Calculated properties

crystal & system & method & remark & ¹⁷O quadrupolar coupling constant C_Q [MHz] \\
\hline
amorphous InGaZnO₄ quenched at 270 K/ps & O atom (bonded to 2 Ga and 1 Zn; 3.58 Å from the defect) at an O vacancy (charge +2; the missing O was bonded to 3 In and 1 Zn; nearest metals In at 1.8 Å, Zn at 2.2 Å, In at 2.4 Å, In at 2.6 Å and Zn at 3.3 Å) & LAK on r2SCAN geometries & such values missed their lab check; a learned potential made the glass; includes a lasting rearrangement of the glass & 4.64 \\